Computed values

When tantalum at the zirconium position (Ta_Zr) in intermetallic ZrIr₂ [I4₁/amd] (1 in 8) is calculated with PBEsol, the ΔE_sub is 0.29 eV.
When platinum at the gallium position (Pt_Ga) in Ti₂GaC MAX phase (1 in 8) is calculated with PBEsol, the ΔE_sub is 0.29 eV.
We ran LDA on iodine at the sulfur position (I_S) (site 2 of 3) in ordered PbS₀.₈₇₅Se₀.₁₂₅ [Cmmm] (1 in 14) (remark: doubtful) and found that its ΔE_sub is 0.55 eV.
When tin at the rhodium position (Sn_Rh) in L12 TaRh₃ [Pm-3m] (1 in 24) is calculated with r2SCAN+rVV10, the ΔE_sub is 0.49 eV.